Calculated properties

r²SCAN gives HfMoNb (P3m1) a mean density of states in a window of roughly ±0.2 eV centred on EF of 0.926 states/eV per atom, an avg. Fermi velocity vF of 4.083 10⁵ m/s, a polycrystalline shear modulus in the Voigt-Reuss-Hill approximation of 45.40 GPa, a VRH-averaged elastic modulus E of 125.1 GPa, an energy difference ΔE with respect to the P4/nmm phase of 24.17 meV per atom and a Poisson's ratio (Hill) of 0.377.